Task: estimate the r2SCAN molecular dynamics result for a primary knock-on nitrogen atom in silicon nitride (β-Si₃N₄ structure, single trajectory of a PKA given 15.7 eV, initially on a threefold axis and coordinated by 3 Si, 182-atom supercell, T = 0 K, recoil direction [-0.17 -0.01 0.19 -1], 70° from the direction to a bonded neighbor, impact parameter 1.2 Å with the N atom 3.8 Å ahead).
Answer: time to peak potential energy 38.7 fs, PKA displacement at the potential energy maximum 1.99 Å, minimum N–N pair separation r_min attained in the simulation box 1.54 Å, shortest N-Si interatomic distance in the supercell during the trajectory 1.48 Å and minimum Si–Si pair separation r_min attained in the simulation box 2.38 Å